Calculated properties

tantalum carbide in #225, suspended 0.61 nm diameter [111]-oriented nanowire, 20-atom Ta10C10 repeat unit, axial transport at 300 K / PBEsol on rescaled r²SCAN geometries (remark: not checked against measurements) / ballistic conductance at E − EF = -0.2 eV: 0.847 G₀ / ballistic conductance at E − EF = -0.1 eV: 1.32 G₀ / ballistic conductance at E − EF = +0.1 eV: 1.23 G₀ / ballistic conductance at E − EF = +0.2 eV: 1.83 G₀
an O vacancy near the interface of Si2N2O on Si(001), 1.9 Å into the amorphous Si2N2O from interface 1, at a site bonded to 2 Si / r²SCAN (remark: one site in one model; a metastable level in HSE06; the same calculation in HSE06 missed its lab check) / ε(+2/+1) − E_VBM, Si: 0.15 eV
ZnMgSe2 in #115, W_{i} defect, ordered phase of the alloy / HSE06 / W–Se nearest-neighbour bond length for charge +3: 2.69 Å / W–Zn nearest-neighbour bond length for charge +2: 2.60 Å / W–Zn nearest-neighbour bond length for charge +1: 2.60 Å / W–Zn nearest-neighbour bond length for charge 0: 2.57 Å
Cl diffusion along the Σ5 (001) twist grain boundary in fcc Ir / PBEsol (remark: the same calculation in r2SCAN missed its lab check) / energy of Cl in the substitutional position above its ground-state configuration there: 0.03 eV / excess energy of the Cl_Ir–V_Ir defect complex over the most favorable Cl state there: 0.00 eV / excess energy of interstitial or interstitialcy Cl over the most favorable Cl state there: 1.74 eV
hydroxylated bixbyite Y2O3(111), with 3.1 bridging OH per nm², surface Y atom (bonded to 5 O, and to N of the adsorbate; 1.3 Å below the adsorbate-free surface's top heavy atom; one of 2 alike) beside the adsorbed product of the step O-H* + Ti(NMe2)4 → O-Ti(NMe2)3* + HNMe2, coverage 0.52 per nm² / PBEsol ΔSCF on r²SCAN+rVV10 geometries (remark: its lab check passed, but had no case like this; its calibration, in a metal, may not carry over; the product may have lower forms; less sure for a transition metal in a compound) / Y 3d5/2 core ionization energy (relative to the vacuum level of the surface with no adsorbate, calibrated using one experimental peak): 159.96 eV
hafnium silicate in #141, Ge_{Hf} defect, total spin moment of 0 μB in the 0 charge state and 1 μB in the -1 charge state / DD-r²SCAN (remark: one charge is never the lowest (negative U); from an extrapolated curve; such barriers missed their lab check, and real ones can be far lower) / classical e⁻ capture barrier (CCD curve crossing, q_initial = 0): 0.44 eV
bare (0001)-oriented Ru, band of the skeletal bend at N bonded to two C and two Ru (mixed with the skeletal bend at Ru bonded to N and 9 Ru; the 3rd highest in wavenumber of 3 such; one mode per cell) at the reacting site before the step NMe2* → NMe* + CH3* (earlier: NMe2 is adsorbed alone), cell area 1.0 nm² / r²SCAN+rVV10 / proportion of the band due to the named motion: 43 %
Mo vacancy on the Mo/Si-terminated (103) surface of C11b MoSi2, ideal, unreconstructed surface / PBEsol (remark: the same calculation in r2SCAN missed its lab check on pure metals' adatoms; uses lower magnetic states in which it wasn't relaxed; this ideal face wouldn't be stable in equilibrium) / migration energy Em for motion along [010]: 2.57 eV / migration barrier along [010] relative to the lowest metastable state on the path: 1.83 eV
gaseous AsH2(NCO), name: (isocyanato)arsine / binary-encounter-Bethe (BEB) theory on G0W0 levels//ωB97X-D3(BJ) (remark: this method missed its lab check) / maximum total electron-impact ionization cross section: 9.12 Å²
polar orthorhombic (Pca21) HfO2 with Sr on 6.25% of the cation sites and compensating vacancies on 3.12% of the O sites, (111) film at 0% biaxial strain, one quasi-random Hf30Sr2O62 cell, lowest unconstrained path found for polarization reversal in 32 formula units / HSE06 on r²SCAN+rVV10 geometries (remark: not checked against measurements) / ferroelectric switching energy barrier: 32.6 meV per formula unit
diamond-cubic germanium in #227, nearest-neighbor N_{Ge}–B_{Ge} pair, total spin moment of 2 μB in the -2 charge state and 1 μB in the -3 charge state / DD-r²SCAN + one-dimensional multiphonon theory with HSE06 coupling (remark: one charge is never the lowest (negative U); the spin is unsure; it has rearranged away from the named sites; the pair isn't bound at some charges; the carrier changes its orbital on the way; such values missed their lab check badly, and real capture can be far faster) / electron capture cross-section σn at room temperature via direct multiphonon emission, defect charge q = -2 before capture: 3.5e-16 cm²
zinc-blende ZnSe in F-43m, P on Zn's site, charge +1, no free-carrier scattering, 1e20 defects/cm³ / PBEsol (partly with r²SCAN force constants) + T-matrix and Boltzmann transport (remark: the same calculation in r2SCAN missed its lab check on dopants that give free carriers; from a small supercell, whose images affect the defect strongly) / lattice thermal conductivity κL at room temperature in the mass-only approximation for defect scattering: 17.3 W/mK